First-principles data

compound  system  method  remark  avg. Bader partial charge prior to modification, surface Ga binding 1 added F [e]  mean Bader charge of surface Ga bonded to 1 added F, after modification [e]  bond distance before modification, averaged over the intact back bonds to the F and N neighbors of surface Ga that goes on to bind 1 added F [Å]  average length of intact back bonds to F and N after modification, for surface Ga bonded to 1 added F [Å]
GaN(0001) with a 3:4 F:top-layer Ga ratio, after substitution of 1.9 N nm⁻² by 3 F apiece  cell area 1.05 nm²  r2SCAN+rVV10  the polar slab has an unscreened field  1.75  1.83  1.972  2.043